Calculated properties

SiGe:V (F-43m, N_V = 3.7×10²⁰ cm⁻³, 1.56% of Ge sites), ordered alloy, periodic array of neutral dopants, at the undoped r2SCAN lattice, no spin-orbit coupling by LAK on r²SCAN geometries (remark: not checked against measurements) -> number of valence-band holes per acceptor 1
Mo(CH$_{2}$CHCHCH$_{2}$) adsorbed on the Mo(110) surface precovered with 8.0 × 10^14 O atoms/cm², 1.12 nm² cell by RPBE//rev-vdW-DF2 (remark: the same calculation in rev-vdW-DF2 missed its lab check on clean surfaces; it binds differently on the clean surface) -> shift in adsorption energy vs. the clean surface (positive if weaker) 1.20 eV
β-Si$_{3}$N$_{4}$ (P6$_{3}$/m), Rh replacing Si (Rh$_\text{Si}$), charge -1, spin 1, about C1 symmetry, nucleus: Si with 4 N at 1.68 to 1.77 Å, 2.85 Å from the atom with the most spin by r²SCAN on HSE06 geometries -> ∫(ρ↑ − ρ↓) dV over the atom's Voronoi cell 0.005 electrons
amorphous phase of In-Ga-Zn-O with 2:3:1 cation stoichiometry, Zn atom (bonded to 3 O; to 4 O without the defect; 2.92 Å from the defect) at an O vacancy (charge 0; the missing O was bonded to 2 Ga and 1 Zn; nearest metals Ga at 0.9 Å, Ga at 2.0 Å, Zn at 2.2 Å, Zn at 2.9 Å and Ga at 3.2 Å) by HSE06 on r²SCAN geometries (remark: such values missed their lab check; a learned potential made the glass; includes a lasting rearrangement of the glass) -> C_Q(⁶⁷Zn) 47.2 MHz
monoclinic HfO$_{2}$, interstitial H adjacent to Ca replacing Hf (H$_\text{i}$–Ca$_\text{Hf}$), net spin 1 μB at charge -2 and 0 μB at charge -3, in a metastable form at charge -2 by r2SCAN (remark: one charge is never the lowest (negative U); the pair isn't bound at some charges; such barriers missed their lab check, and real ones can be far lower) -> E$_{b}$,n (classical, CC diagram, q = -2 before capture) 0.00 eV, Marcus barrier for electron capture in charge state -2 0.03 eV
the reaction SiHCl3* → SiHCl2* + Cl* on Ni-terminated δ-Ni2Si(100) (axes b < a < c) precovered with 5.7 CO per nm², 1.05 nm² cell by optB88-vdW//rev-vdW-DF2 (remark: the same calculation in rev-vdW-DF2 missed its lab check on clean surfaces' barriers; the layer rearranges into a higher form than its reference, and a lower one may exist; it may split as it lands; the saddle has no imaginary mode on a rigid slab; the barrier may be too low, as DFT didn't follow the whole path) -> activation energy from the adsorbed reactant 0.49 eV
amorphous HfSiO4, reaction Si-O + NH3 → Si-NH2 + H-O of one molecule with one Si-O bond, at one 1.62 Å bond picked as typical, with the attacked Si bonded to 4 O, and the leaving O to 2 Si at an angle of 133° to the bond by r²SCAN on r²SCAN+rVV10 geometries (remark: barely checked against measurements; a learned potential made the glass; other bonds change too; probably about 0.2 eV too low, to judge by coupled cluster on molecules; the search is unsure in glasses with a metal; includes the molecule's move from another atom, where it may react more easily; a higher saddle may lie on the way; the search may have missed a lower form) -> reaction barrier measured from the molecule's most stable state beside the bond 1.53 eV
TaN (P$\bar{6}$m2), Cd replacing N (Cd$_\text{N}$), rich limits set by the pure elements or spontaneous vacancies, ignoring other compounds by r2SCAN (remark: not checked against measurements; a structure wasn't relaxed in its final electronic state; may not be converged with the cell's size) -> Cd impurity formation energy in the Ta-rich limit, referenced to bulk Cd 11.38 eV, Cd impurity formation energy in the N-rich limit, referenced to bulk Cd 14.03 eV
SiGe (space group F-43m) doped with 3.7×10²⁰ cm⁻³ Pb occupying 1.56% of the Ge sublattice, ordered alloy, periodic array of neutral dopants, at the undoped r2SCAN lattice, no spin-orbit coupling by r2SCAN (remark: the same calculation in HSE06 missed its lab check) -> calculated change in the gap between the host-like VBM and CBM on doping -0.027 eV
intergranular diffusion of Mg along the Σ5 (310)[001] symmetrical tilt boundary in fcc Rh by RPBE (remark: the same calculation in r2SCAN missed its lab check) -> ΔE$_{seg}$ (reference: most stable solute site in bulk Rh, negative = segregation favored) -0.50 eV
Pt 2-mer on clean Si(100) reconstructed p(2×2) with buckled dimers, lowest form found, including any reaction with the surface by HSE06+D3(BJ)//r²SCAN+rVV10 (remark: the same calculation in r2SCAN+rVV10 missed its lab check; an atom lies within the surface; it reacts with the surface, and a lower structure may well be missing; the program warned about an electronic state) -> energy per atom to break the cluster up completely into isolated adatoms on the surface 0.46 eV, per-atom atomization energy of the supported cluster, to free atoms and the bare surface 5.90 eV
otherwise H-covered Ge(001)-2×1, reaction BCl3(g) → BCl2* + Cl* (dissociative adsorption; BCl2 goes to the Ge atom and Cl to the Sn atom) at neighbouring atoms of two dimers in one row (bare Ge and bare Sn), 2.56 nm² cell by r²SCAN+rVV10 -> zero-point vibrational energy (ZPVE) correction to the reaction energy of the product relative to the separated reactants 0.02 eV
bare (0001)-oriented Ru, band of the Al-C stretch of CH3 bonded to Al (one mode per cell) at the reacting site before the step AlMe2* → AlMe* + Me* (earlier: AlMe3 monomer dissociates at its bond to Me), 1.0 nm² cell by r²SCAN+rVV10 (remark: such values missed their lab check in r2SCAN+rVV10; one Me had left the Al atom beforehand, which the equation doesn't show; other bonds also changed, which the equation doesn't show) -> harmonic wavenumber 659 1/cm, harmonic wavenumber ν̃ of the deuterated analogue (D instead of H) 615 1/cm
AlOs (Pm$\bar{3}$m), rearranged defect that replaces one Al with N by PBEsol + defect scattering theory (remark: not checked against measurements; may depend on the cell's size; spin-orbit coupling would change it; probably only metastable against splitting into two defects) -> residual resistivity per atomic percent in the dilute limit 16.1 μΩ cm per at.%
amorphous phase of In-Ga-Zn-O with 3:1:1 cation stoichiometry, O atom (bonded to 3 In; 2.27 Å from the defect) at an O vacancy (charge +2; the missing O was bonded to 3 In and 1 Zn; nearest metals Zn at 2.1 Å, In at 2.3 Å, In at 2.4 Å, In at 2.6 Å and Ga at 3.8 Å) by r2SCAN (remark: such values missed their lab check; a learned potential made the glass) -> electric quadrupole coupling constant C_Q of the O-17 nucleus 5.73 MHz, η$_{Q}$ 0.84
amorphous SiO$_{2}$ with a surface OH density of 4.1 nm⁻², band of the antisymmetric C-H stretch of CH3 bonded to N (mixed with the antisymmetric C-H stretch of CH3 bonded to C; the higher in wavenumber of 2 such; 2 modes per cell) at the reacting site before the step (O)2Hf(NEtMe)2* + H2O → (O)2Hf(NEtMe)(OH)* + HNEtMe (earlier: Hf(NEtMe)4 binds at O-H and loses NEtMe as HNEtMe, then the grafted group loses NEtMe as HNEtMe to another O-H), 1.5 nm² cell by r²SCAN+rVV10 (remark: such values missed their lab check in r2SCAN+rVV10; one small patch, and a learned potential made the glass) -> lower end of the band's harmonic frequency range 3083 1/cm, ω$_{harm}$ (highest mode of the band) 3100 1/cm, harmonic wavenumber ν̃ probed by a surface-normal electric field 3100 1/cm, harmonic frequency for in-plane polarization 3094 1/cm
Ge (Fd$\bar{3}$m), Au_Ge at a Lomer edge dislocation, Burgers vector 1/2⟨110⟩, line along ⟨110⟩, glide plane (001), core structure: 5/7 ring, one defect per 16.1 Å of line by r2SCAN (remark: the crystal between the cell's cores is strongly sheared) -> shortest interatomic distance to Au at the core in charge state -1 2.48 Å, Löwdin Q(Au), core site, charge state -1 0.66 e, distance of the lowest-energy site from the dislocation core centre, charge state -1 4.9 Å, ΔV/V (Voronoi) of its most favorable site in the clean core (q = -1) 2.5 %
scandium at the coincidence-lattice interface of copper (111) with the (0001) face of β-phase Si$_{3}$N$_{4}$, substituting for Cu 0.2 Å from the interface plane, one solute atom per 0.50 nm², matched at 9:1 surface cells, rotated by 0°, Si3N4 strained by -0.3% and -0.3% by r2SCAN (remark: not checked against measurements; an idealized interface, with no sites tried inside the Si3N4) -> segregation energy relative to a substitutional site in bulk Cu (negative = favorable segregation) -1.54 eV
gas-phase ligand exchange between RhHCl$_{2}$ and BH$_{3}$ to form RhH$_{2}$Cl and BH$_{2}$Cl by ωB97X-D3(BJ) -> internuclear separation of the reacting Rh–Cl bond in the first reactant 2.19 Å, MBO(Rh–Cl) for the reacting bond in the first reactant 1.07, Rh partial charge in the first reactant (Hirshfeld scheme) 0.44 e, d(B–H) of the reacting bond in the second reactant 1.20 Å, B–H Mayer bond order in the second reactant (reacting bond) 0.98, Hirshfeld (stockholder) charge of boron in the second reactant 0.18 e
cubic Sc$_{2}$O$_{3}$ (Ia$\bar{3}$), N replacing O adjacent to Mg replacing Sc (N$_\text{O}$–Mg$_\text{Sc}$), charge 0, C1 symmetry, local vibrational mode: the only one by HSE06 at r²SCAN's lattice (remark: its lab check passed, but had no case like this) -> harmonic wavenumber 806 1/cm
rutile TiO$_{2}$, vacant O site adjacent to Ga replacing Ti (Va$_\text{O}$–Ga$_\text{Ti}$), charge +2, spin 1/2, about C1 symmetry, nucleus: Ti with 6 O at 1.90 to 2.01 Å, 4.44 Å from the atom with the most spin by r²SCAN on HSE06 geometries -> ⁴⁷Ti quadrupolar coupling constant -14.8 MHz, ∫(ρ↑ − ρ↓) dV over the atom's Voronoi cell 0.000 electrons
AlN(0001)-(2×2) with N_ad atoms on an otherwise H-covered surface, reaction SiH3* + H* → SiH4(g) (recombinative desorption) at an adatom and the nearest rest atom (N-SiH3 and Al-H), 1.00 nm² cell by transition-state theory on HSE06-D3(BJ)//r²SCAN+rVV10 (remark: r2SCAN+rVV10 missed its lab check on barriers; the products lie above the transition state) -> log10 of the rate coefficient for crossing the barrier, in s⁻¹, at 1100 °C 1.7, log10 of the rate coefficient for crossing the barrier, in s⁻¹, at 1350 °C 3.4, log10 of the rate coefficient for crossing the barrier, in s⁻¹, at 1600 °C 4.6
Ti(CH3)Cp2 adsorbed on Si-terminated TiSi(210) (axes b < c < a) by r²SCAN+rVV10//rev-vdW-DF2 (remark: the same calculation in rev-vdW-DF2 missed its lab check) -> formation energy relative to Ti(s), CH$_{4}$(g) and H$_{2}$(g) 10.69 eV
interstitial H near the interface of GeO2 on Ge(110), 0.9 Å into the amorphous GeO2 from interface 2, bonded to 1 O at charge +1, bonded to 1 O at charge -1 by r2SCAN (remark: one site in one model; a metastable level in HSE06; includes a wider rearrangement of the stack; the H stays a proton, with its electrons on the stack's own atoms; the same calculation in HSE06 missed its lab check) -> E(0/-1) − E$_{V}$, with E$_{V}$ of Ge 0.19 eV